{"compound": "face-centered cubic gold(111)/trigonal CaMg2Sb2(0001)", "method": "r2SCAN+rVV10", "remark": "this method failed a lab check: work of separation", "work of separation (WoS) [J/m²]": 1.58}
{"compound": "monoclinic MnNi3Ge2", "space_group": "No. 11", "method": "r2SCAN", "bulk modulus B0 [GPa]": 143}
{"compound": "cubic cobalt aluminide (110) on cubic copper niobium selenide (110)", "method": "r2SCAN+rVV10 with HSE06 band edges", "remark": "this method failed a lab check: a barrier's change between two metals on one substrate", "Schottky barrier to the conduction band [eV]": 0.983, "Schottky barrier to the valence band [eV]": 1.17}
{"compound": "monoclinic strontium dialuminate (001)/tetragonal CdZnTe2(100) [zincblende (110)]", "method": "r2SCAN+rVV10", "work of separation (WoS) [J/m²]": 0.775, "minimum distance across the interface d_min [angstrom]": 2.19, "interfacial dipole energy [eV]": -0.333}
{"compound": "tetragonal nickel fluoride (110)/tetragonal HgCdTe2(100) [zincblende (110)] heterojunction", "method": "r2SCAN+rVV10 with HSE06 band edges", "valence band discontinuity ΔEv (positive if higher in NiF2) [eV]": -3.08, "conduction band discontinuity ΔEc (positive if higher in NiF2) [eV]": 2.48}
{"compound": "tetragonal diplatinum silicide (101)/hexagonal magnesium(10-10)", "method": "r2SCAN+rVV10", "work of separation (WoS) [J/m²]": 2.59, "minimum distance across the interface d_min [angstrom]": 2.54, "work function of Pt2Si minus that of Mg [eV]": 1.39}
{"compound": "Hf3Ru on amorphous ZrO2", "method": "r2SCAN with HSE06 band edges", "remark": "a learned potential made the glass; doubtful", "Schottky barrier to the valence band [eV]": 4.23}
{"compound": "Fm-3m SrF2(111) on I4/mmm SrO2(001)", "method": "r2SCAN+rVV10", "work of separation (WoS) [J/m²]": 0.605, "minimum distance across the interface d_min [angstrom]": 2.54, "interfacial dipole energy [eV]": 0.00896}